DFT results

Crystal, Space group, Functional, Result
NH4(HF)4F, I41/a, r²SCAN+rVV10, mean on-site interatomic force constant (IFC) for N 1083 N/m; mean on-site interatomic force constant (IFC) for H 243 N/m; mean on-site interatomic force constant (IFC) for F 219 N/m
MgCr2O4, Fd-3m, r²SCAN+U, mean on-site interatomic force constant (IFC) for Mg 201 N/m; mean on-site interatomic force constant (IFC) for Cr 380 N/m; mean on-site interatomic force constant (IFC) for O 244 N/m
SnHfBa2O6, Fm-3m, r2SCAN, mean on-site interatomic force constant (IFC) for Ba 106 N/m; mean on-site interatomic force constant (IFC) for Hf 372 N/m; mean on-site interatomic force constant (IFC) for Sn 416 N/m; mean on-site interatomic force constant (IFC) for O 174 N/m
Gd2O3, R-3c, r2SCAN, mean on-site interatomic force constant (IFC) for Gd 224 N/m; mean on-site interatomic force constant (IFC) for O 141 N/m
RuAgCa2O6, R3, r2SCAN, mean on-site interatomic force constant (IFC) for Ag 177 N/m; mean on-site interatomic force constant (IFC) for Ca 120 N/m; mean on-site interatomic force constant (IFC) for Ru 465 N/m; mean on-site interatomic force constant (IFC) for O 158 N/m
Ba4TeSe3, Pmmm, r²SCAN+rVV10, mean on-site interatomic force constant (IFC) for Ba 65 N/m; mean on-site interatomic force constant (IFC) for Te 71 N/m; mean on-site interatomic force constant (IFC) for Se 53 N/m
ZnK2O2, Ibam, r2SCAN, mean on-site interatomic force constant (IFC) for K 48 N/m; mean on-site interatomic force constant (IFC) for Zn 177 N/m; mean on-site interatomic force constant (IFC) for O 116 N/m
C5H9NO2PbS, P21, r²SCAN+rVV10, mean on-site interatomic force constant (IFC) for N 748 N/m; mean on-site interatomic force constant (IFC) for H 232 N/m; mean on-site interatomic force constant (IFC) for Pb 98 N/m; mean on-site interatomic force constant (IFC) for C 773 N/m; mean on-site interatomic force constant (IFC) for O 397 N/m; mean on-site interatomic force constant (IFC) for S 169 N/m